DFT results

Q: What does ωB97X-D3(BJ) give for the reaction of MoCl$_{2}$F$_{3}$ with HF to form MoClF$_{4}$ and HCl in the gas phase?
A: The Mo-F distance (new bond in the first product) is 1.87 Å, the Mo-F Mayer bond order (new bond in the first product) is 0.89, the Hirshfeld charge on the Mo in the first product is 0.98 e, the H-Cl distance (new bond in the second product) is 1.28 Å and the H-Cl Mayer bond order (new bond in the second product) is 0.99.